1. amorphous indium zinc oxide with an atomic In:Zn ratio of 5:1, In atom (bonded to 5 O; to 6 O without the defect; 3.61 Å from the defect) at interstitial H (charge -1; as a hydroxyl; nearest metals In at 2.6 Å, In at 2.7 Å, In at 2.7 Å, In at 3.0 Å and In at 3.1 Å): r2SCAN (remark: such values missed their lab check, which had only other elements; a learned potential made the glass; it may ionize in a larger cell; metals trap two of the electrons, and in HSE06 such forms are almost never as stable as charge +1; includes a lasting rearrangement of the glass) QCC C_Q for In-115 -257 MHz, EFG asymmetry parameter η 0.41
2. amorphous indium gallium oxide with an atomic In:Ga ratio of 2:1, In atom (bonded to 5 O at 2.04 to 2.18 Å), defect-free, quenched sample 7: LAK on r2SCAN geometries (remark: such values missed their lab check, which had only other elements; a learned potential made the glass; the sign means little, as η is near 1) QCC C_Q for In-115 169 MHz
3. amorphous indium zinc oxide with an atomic In:Zn ratio of 2:1, In atom (bonded to 5 O and 1 H; to 6 O without the defect; 2.11 Å from the defect) at an O vacancy holding one H (charge +1; as H on metal; the missing O was bonded to 3 In and 1 Zn; nearest metals In at 2.1 Å, In at 2.2 Å, In at 2.5 Å, Zn at 2.7 Å and In at 3.6 Å): HSE06 on r2SCAN geometries (remark: such values missed their lab check, which had only other elements; a learned potential made the glass; includes a lasting rearrangement of the glass) QCC C_Q for In-115 177 MHz